Simulation summary

## Rh₃Fe₂Mn [P3̄m1, No. 164]
r²SCAN results
K_0: 203 GPa

## Mg3Rh4Al [R-3m]
phonons alone in r2SCAN, at 300 K results
conduction-electron mean free path at 300 K calculated with r2SCAN plus any correction for spin-orbit interaction: 21.3 nm
resistivity due to electron-phonon scattering at 300 K: 4.62 μΩ cm

## Ti4Be2C5 [P-3m1]
r²SCAN results
logarithmic average phonon frequency ω_log: 51.9 meV
r2SCAN product λ⟨ω²⟩ of EPC constant and mean square phonon frequency: 766 meV²

## AlP [P42/mnm], temperature: 300
r2SCAN+rVV10 results
r2SCAN BTE lattice thermal conductivity along c at 300 K: 67.14 W/(m K)
experiment: AlP (cubic, F-43m): thermal conductivity = 92 W/(m K)

## LaCa₂N₂ [P3̄m1, No. 164]
vdW-DF-cx results
E_f: -1.10 eV/atom

## Sn₂PtO₆ [P4₂/mnm, No. 136], temperature: 300
r²SCAN results
lattice thermal conductivity along the most conductive direction at 300 K (BTE, r2SCAN): 46.34 W/(m K)
lattice contribution to the thermal conductivity at 300 K (directional average, single isotope per element, r2SCAN + BTE): 36.73 W/(m K)
four-phonon scattering fraction for heat-carrying modes at 300 K from the Boltzmann transport equation with r2SCAN: 5.8 %
phonon MFP at 50% of cumulative κ_L at 300 K from the Boltzmann transport equation with r2SCAN: 102.4 nm
a-axis lattice thermal conductivity at 300 K (r2SCAN, phonon BTE): 29.78 W/(m K)
r2SCAN lattice thermal conductivity κ_L in the b direction at 300 K from the phonon Boltzmann equation: 29.78 W/(m K)

## VMnCdO₅ [Pbam, No. 55]
r²SCAN results
ρ: 5.50 g cm⁻³
decomposition energy ΔE_d (compound minus competing phases): 34 meV/atom
cohesive energy: 5.00 eV/atom

## Ta₂Zr [P3̄m1, No. 164]
r2SCAN+D4 results
modulus of rigidity (G): 41 GPa
Young's modulus E: 113 GPa